crystal; symmetry; system; functional; computed smallest direct gap [eV]
Mg3HgSe4; P-43m; -; r2SCAN0; 3.181
TiPt2Se5Te; Cm; with the lattice vectors of ZrPt2Se5Te; HSE06+D3(BJ); 0.501